| Compound | Symmetry | Functional | Remark | Magnetization M [μB per atom] |
|---|---|---|---|---|
| Sr2Al3Ge | Cm | DFT (r2SCAN) | - | 0.00 |
| AgZnGaSe₃ | C222₁ | DFT (r2SCAN) | - | 0.00 |
| tetragonal bismuth titanate | - | r²SCAN+rVV10 | - | 0.00 |
| Nd₃WO₆(BO₃) | P6₃ | hybrid DFT (HSE06) | 4f moments left out | 0.00 |